When a Ni(Ga) center in β-Ga₂O₃ (C2/m, no. 12) (charge -1, spin 1, on the Ga site with 6 O at a mean 2.00 Å, about Cs symmetry, nucleus: Ga with 6 O at 1.90 to 2.12 Å, 3.02 Å from the atom with the most spin, mean of 2 alike) is calculated with HSE06, the quadrupole coupling eQVzz/h of ⁶⁹Ga is -8.15 MHz, the field-gradient asymmetry η is 0.34, the net spin on the atom (in its Voronoi cell) is 0.000 electrons and the net s spin on the atom (in its PAW sphere) is -0.001 electrons.

We ran HSE06 on r2SCAN geometries on an H atom (neighbours Zn at 1.71 Å (which has 3 O), Zn at 1.77 Å (4 O); nearest O at 2.44 and 2.63 Å) with the most spin in its sphere at an O vacancy holding two H (charge +1; as two H on metals; the missing O was bonded to 2 In and 1 Zn; nearest metals Zn at 1.8 Å, In at 2.1 Å, In at 2.2 Å, In at 3.2 Å and In at 3.4 Å) in In-Zn-O in the amorphous phase (In:Zn at. ratio 1:1) (remark: a learned potential made the glass; the structure isn't a minimum in HSE06; this form is never the stable one in HSE06) and found that its isotropic ¹H hyperfine coupling is 694 MHz, its principal ¹H hyperfine value (smallest in size) is 691 MHz, its principal ¹H hyperfine value (middle in size) is 694 MHz and its principal ¹H hyperfine value (largest in size) is 697 MHz.

We ran HSE06 on r2SCAN geometries on a Zn atom (neighbours O at 1.93, 1.96 and 2.00 Å; H at 1.62 Å; nearest metal Ga at 2.95 Å; 1.62 Å from the defect) at an O vacancy holding one H (charge +1; as H on metal; the missing O was bonded to 1 Ga and 2 Zn; nearest metals Ga at 1.6 Å, Zn at 2.0 Å, Zn at 2.1 Å, Zn at 3.4 Å and Ga at 3.6 Å) in amorphous InGaZnO4 of low density (5.24 g/cm³) (remark: such values missed their lab check; a learned potential made the glass) and found that its quadrupole coupling C_Q of ⁶⁷Zn is -13.2 MHz and its field-gradient asymmetry η is 0.59.

When complex of one oxygen vacancy and 2 fluorine atoms near the a-Al₂O₃/a-InGaZnO₄ interface (within non-crystalline InGaZnO₄, 6.6 Å from interface no. 2) is calculated with r2SCAN (remark: one site in one model; includes a wider rearrangement of the stack; not checked against measurements), the binding energy (positive if bound) relative to 2 free F atoms (charge 0 before and after) is 9.62 eV.

We ran B2GP-PLYP-D3(BJ)//ωB97X-D3(BJ) on the gas-phase dissociative electron attachment e⁻ + HfCp2(OH)2 → HfCp(OH)2 + Cp⁻ (remark: not checked against measurements) and found that its thermochemical threshold energy at 0 K is 2.00 eV.

We ran r2SCAN+rVV10 on the band of the scissor of NH2 bonded to Si (one mode per cell) at the reacting site after the step N-H* + SiMe3Cl → N-SiMe3* + HCl on (0001) face of beta-Si₃N₄ carrying 6.0 NH₂ sites and 6.0 NH sites per nm² (slab model with a cell area of 1.5 nm²) (remark: not checked against measurements; the product may have lower forms) and found that its infrared intensity (per cell, field normal to the surface) is 18 km/mol.

We ran ωB97M-V//ωB97X-D3(BJ) on the gas-phase dissociation RuCp(allyl) → Ru(allyl) + Cp (remark: not checked against measurements) and found that its bond dissociation energy at 0 K is 4.34 eV.

When the surface reaction RuO(Me-amd)(ads) → RuO(ads) + Me-amd(ads) on Ru(0001) (Me-amd: N,N'-dimethylacetamidinate) is calculated with optB88-vdW//rev-vdW-DF2 (remark: the same calculation in rev-vdW-DF2 missed its lab check), the activation barrier from the adsorbed reactant is 0.42 eV.

We ran optB88-vdW//rev-vdW-DF2 on the forward step Ni(CH₃N(CH₂)CH₂CH₂N(CH₃)CH₃)* → Ni* + CH₃N(CH₂)CH₂CH₂N(CH₃)CH₃* on the mixed Ni/Si-terminated NiSi(111) surface (remark: the same calculation in rev-vdW-DF2 missed its lab check; the surface itself rearranges) and found that its activation barrier from the adsorbed reactant is 0.83 eV.

When the reaction NiCp(NO)(g) + 7/2 SiH2I2(g) → NiSi2(s) + CpH(g) + 3/2 SiI2(g) + 1/2 N2(g) + H2O(g) + 4 HI(g) is calculated with r2SCAN+rVV10//rev-vdW-DF2 (remark: this method missed its lab check, putting depositions too far uphill), the electronic reaction energy is 1.12 eV, the reaction free energy with each gas at 1 bar (200 °C) is -1.16 eV, the reaction free energy with each gas at 1 bar (300 °C) is -1.62 eV and the reaction free energy with each gas at 1 bar (400 °C) is -2.08 eV.

We ran DD-r2SCAN + one-dimensional multiphonon theory with HSE06 coupling on a vacancy of O in hexagonal La2O3 (P-3m1) (on the O site with 4 La neighbours at a mean 2.39 Å, net spin 0 μB at charge +2 and 1 μB at charge +1, in a metastable form at charge +1) (remark: from an extrapolated curve; other routes probably dominate; such values missed their lab check badly, and real capture can be far faster) and found that its direct multiphonon capture cross-section at 300 K (electron capture at charge +2) is 8.5e-18 cm².

When the band of the bend of CH bonded to two C and Hf (the 4th highest in wavenumber of 5 such; 2 modes per cell) at the reacting site before the step O-H* + O-Hf(C5H5)(NMe2)2* → (O)2Hf(C5H5)(NMe2)* + HNMe2 (earlier: HfCp(NMe2)3 binds at O-H and loses NMe2 as HNMe2) on amorphous SiO₂ surface carrying 4.1 × 10¹⁴ OH/cm² (slab model with a cell area of 1.5 nm²) is calculated with rev-vdW-DF2 (remark: such values missed their lab check in r2SCAN+rVV10; one small patch, and a learned potential made the glass), the harmonic wavenumber (intensity-weighted mean) is 889 cm-1.

We ran harmonic transition-state theory on optB88-vdW//rev-vdW-DF2 on CH₃N* dissociation to CH₃* + N* on the CoAl(110) surface exposing both Al and Co (remark: the same calculation in rev-vdW-DF2 missed its lab check on barriers) and found that its log10 of the forward rate constant in s⁻¹ (200 °C) is -4.2, its log10 of the forward rate constant in s⁻¹ (300 °C) is -1.1, its log10 of the forward rate constant in s⁻¹ (400 °C) is 1.1 and its log10 of the backward rate constant in s⁻¹ (300 °C, per site at unit coverages) is -1.4.

When SiH3(NMe2) adsorbed on Ge(100)-(2×1), with one H on each dimer atom (molecular adsorption, coverage 0.78 nm⁻²) is calculated with RPBE-D3//r2SCAN+rVV10 (remark: not checked against measurements), the adsorption energy (negative if bound) is -0.33 eV.

We ran optB88-vdW//rev-vdW-DF2 on CH₃CCCCH₃(ads) on RuAl(100) with Al termination (remark: the same calculation in rev-vdW-DF2 missed its lab check) and found that its formation energy (against CH4(g) and H2(g)) is 5.21 eV.

We ran ωB97M-V with measured sublimation enthalpies on the reaction IrH(CO)4(g) + 9/4 O2(g) → Ir(s) + 4 CO2(g) + 1/2 H2O(g) (remark: this method missed its lab check) and found that its reaction enthalpy at 298 K is -11.28 eV.

We ran one-shot HSE06 on r2SCAN+rVV10 orbitals and geometries on a (2̄01)-cut slab of θ-Al₂O₃ (C2/m) with 2 cationic layers and vacuum on both sides (indexed with a = 11.8 Å, b = 2.9 Å, c = 5.6 Å, no adsorbates) (remark: not checked against measurements; the film left that phase as it relaxed, and what it became depends on the search) and found that its excess energy per surface area (mean of both faces, relative to the crystal) is 0.883 J/m² and its energy relative to the bulk α (corundum, R-3c) phase is 611.7 meV per cation.

We ran LAK on r2SCAN geometries on an O atom (bonded to 3 In; 2.75 Å from the defect) at an O vacancy holding two H (charge 0; as two H on metals; the missing O was bonded to 3 In and 1 Ga; nearest metals Ga at 1.9 Å, In at 2.3 Å, In at 2.6 Å, In at 2.6 Å and Ga at 3.3 Å) in amorphous InGaZnO_x (In/Ga/Zn molar ratio 2/1/2) (remark: such values missed their lab check; a learned potential made the glass) and found that its quadrupole coupling C_Q of ¹⁷O is 5.24 MHz.

When Co at the Rh(111)/β-Si₃N₄(0001) coincidence interface (solute coverage 1 atom per 1.56 nm², 25:3 coincidence cell, 30° rotation, Si₃N₄ strained 2% and 2%) is calculated with PBEsol (remark: not checked against measurements; an idealized interface, with no sites tried inside the Si3N4), the segregation energy from a substitutional site in bulk Rh (negative if bound) (most stable site) is -0.18 eV.

We ran ωB97X-D3(BJ) on gaseous SiH3(nPr) (name: propylsilane) and found that its Hirshfeld charge on the Si atom is 0.30 e, its Hirshfeld charge on each lone H on the central Si is -0.08 e and its Hirshfeld charge on the propyl ligand is -0.05 e.

When O at the coincidence interface of Cu(001) with TiN(001) (one solute atom per 0.83 nm², matched at 13:9 surface cells, rotated by 33.7°, TiN strained by 1.5% and 1.5%) is calculated with r2SCAN (remark: not checked against measurements; an idealized interface, with no sites tried inside the TiN), the free-surface segregation energy from an interstitial site in bulk Cu (negative if bound) (solute on the Cu fracture surface) is -3.00 eV.

When the vapor-phase conversion of BBr₃ and SiH₃ into BBr₂ and SiH₃Br by an abstraction mechanism is calculated with transition-state theory with Eckart tunneling on CCSD(T)//ωB97X-D3(BJ) (remark: this method's rates of abstraction were about tenfold off measurements; its basis overbinds saddles with such heavy atoms, so the barrier is probably too low), the log10 of the rate constant in cm³ molecule⁻¹ s⁻¹ (100 °C, high-pressure limit) is -18.4, the log10 of the rate constant in cm³ molecule⁻¹ s⁻¹ (200 °C, high-pressure limit) is -17.3, the log10 of the rate constant in cm³ molecule⁻¹ s⁻¹ (300 °C, high-pressure limit) is -16.7 and the log10 of the rate constant in cm³ molecule⁻¹ s⁻¹ (400 °C, high-pressure limit) is -16.2.

When the reaction Ru(EtCp)2 → C14H17Ru* + H* (by C-H scission; Ru(EtCp)2 = bis(ethylcyclopentadienyl)ruthenium) at a full inhibitor layer of (dimethylamino)trimethylsilane (bound by SiMe3(NMe2) → SiC5H14N* + ½ H2; 2.0 per nm²), less one molecule per cell, on bare tungsten(110) (A = 1.48 nm², P = 10 Pa) is calculated with transition-state theory on rev-vdW-DF2//r2SCAN+rVV10 (remark: not checked against measurements; other bonds change too; with estimated vibrations), the log10 of the net rate per site in s⁻¹, ignoring competing reactions (150 °C) is 4.2, the log10 of the net rate per site in s⁻¹, ignoring competing reactions (250 °C) is 4.1 and the log10 of the net rate per site in s⁻¹, ignoring competing reactions (350 °C) is 4.1.

We ran r2SCAN ΔSCF on r2SCAN+rVV10 geometries on a Cl atom (bonded to 3 Co of the surface) of reacted SiMe3Cl (split into C2H6Si (on Co), CH3 (on Co) and Cl (on Co)) on clean (0001) surface of cobalt (surface concentration Γ = 1.19 nm⁻²) (remark: its lab check passed, but had no case like this; other products may be lower) and found that its core-level Cl 2p3/2 binding energy (from the Fermi level, calibrated to one measured line) is 198.74 eV.

When an ordered monolayer of the phosphonic acid C18H39O3P (R-PO(OH)2 → RPO3H* + H*, R = octadecyl, H* on a surface anion) on bare rutile SnO2(110) is calculated with BEEF-vdW on rev-vdW-DF2 geometries (remark: this kind of calculation missed its lab check; sensitive to the slab's thickness; at one density or more, not every molecule is bonded to the surface; at one density or more, protons moved, so the layer isn't quite the equation's product; at one density or more, a proton has passed between the heads, so the equation gives their average form), the packing density with the lowest energy per molecule (out of 2.33, 3.11 and 4.66) is 2.33 molecules/nm².

When the band of the bend of OH bonded to three Zn (the higher in wavenumber of 2 such; 9 modes per cell) on hydroxylated wurtzite ZnO(0001) surface at a bridging OH coverage of 5.6 nm⁻² (slab model with a cell area of 1.1 nm²) is calculated with rev-vdW-DF2 (remark: such values missed their lab check in r2SCAN+rVV10; the slab has an unscreened polarization field), the harmonic wavenumber (intensity-weighted mean) is 584 cm-1.

When interfacial Nb in the Mo(110)/N-TiN(111) coincidence interface (N-terminated TiN) (solute coverage 1 atom per 0.98 nm², 14:13 coincidence cell, 0.8° rotation, TiN strained 0.2% and -2.7%) is calculated with PBEsol (remark: not checked against measurements; an idealized interface, with no sites tried inside the TiN), the segregation energy from a substitutional site in bulk Mo (negative if bound) (most stable site) is -0.62 eV.

We ran PBE0-D3(BJ)//ωB97X-D3(BJ) on the gas-phase ligand exchange Pt(CH2CHCH2)2 + SiH2Cl2 → Pt(CH2CHCH2)Cl + SiH2ClCH2CHCH2 (remark: not checked against measurements) and found that its transition-state enthalpy at 298 K (relative to the separated reactants, singlet path, step 2 of 2) is 73.1 kJ/mol.

When a Hᵢ center in HfZrO₄ (Pc, no. 7) (μ_tot(q = +1) = 0 μB, μ_tot(q = 0) = 1 μB) is calculated with HISS (remark: one charge is never the lowest (negative U); from an extrapolated curve; such values missed their lab check), the relaxation energy (charge 0, from the geometry of charge +1) is 1.01 eV and the Huang Rhys factor (charge 0, from the geometry of charge +1) is 19.

When the gas-phase insertion MoH2Cp2 + SiCl2 → MoH(SiHCl2)Cp2 is calculated with ωB97M-V//ωB97X-D3(BJ) (remark: this method missed its lab check on transition metals' reaction enthalpies), the reaction enthalpy at 298 K is -211.0 kJ/mol, the Gibbs energy of reaction at 100 °C and 1 bar is -144.6 kJ/mol, the Gibbs energy of reaction at 200 °C and 1 bar is -126.3 kJ/mol, the Gibbs energy of reaction at 300 °C and 1 bar is -108.0 kJ/mol and the Gibbs energy of reaction at 400 °C and 1 bar is -89.7 kJ/mol.

We ran HSE06 on r2SCAN geometries on Pb on Si's site at the 90° Shockley partial in Si (Fd-3m) (Burgers vector 1/6⟨112⟩, line along ⟨110⟩, glide plane (111), core structure: glide set, with the double-period reconstruction, one defect per 15.4 Å of line) (remark: not checked against measurements) and found that its most stable charge state (at the core, Fermi level at mid-gap) is 0.00 e and its most stable charge state (in the bulk, Fermi level at mid-gap) is 0.00 e.

When gaseous Mn(O2CH) (name: (formato)manganese) is calculated with B2GP-PLYP-D3(BJ)//ωB97X-D3(BJ) (remark: the quintet is spin-contaminated, so the true gap may differ much), the electronic energy of the quintet relative to the septet is 0.60 eV.